MACE-MPA-0 (machine-learned potential) gives BeTe2Zn [P3m1] a formation energy from the elements of -0.41 eV atom⁻¹.